Computed values

With HISS, we obtain for interstitial C near the interface of amorphous Al2O3 on amorphous InGaZn4O7 (2.0 Å into the amorphous Al2O3 from interface 2, bonded to 1 Al + 2 O at charge +2, bonded to 2 Al + 1 O at charge 0) (remark: one site in one model; one charge is only metastable; includes a wider rearrangement of the stack; not converged with the cell's size; the same calculation in HSE06 missed its lab check) a (+2/+1) charge transition level above the VBM of amorphous InGaZn4O7 of 4.81 eV and a (+2/0) charge transition level above the VBM of amorphous InGaZn4O7 of 4.00 eV.

With DFT (r2SCAN), we obtain for interstitial O near the interface of amorphous HfO2 on amorphous InGaZn4O7 (0.3 Å into the amorphous HfO2 from interface 2, bonded to 1 O at charge +2, bonded to 1 Hf + 1 In + 1 Zn at charge -2) (remark: one site in one model; the glass itself may hold the carrier; includes a wider rearrangement of the stack; the defect moves or rebonds away from this site; not converged with the cell's size; its depth differs with its charge; the same calculation in HSE06 missed its lab check) a (+1/0) charge transition level above the VBM of amorphous InGaZn4O7 of 0.76 eV.